Simulation summary

Task: estimate the PBE result for gallium monophosphide (space group R-3m).
Answer: ΔE (vs. Pa-3 phase) -36.76 meV/atom